| crystal | symmetry | theory | magnetic moment [μB/atom] |
|---|---|---|---|
| W$_{4}$O$_{11}$I$_{2}$ | C2/c, #15 | r2SCANh | 0.00 |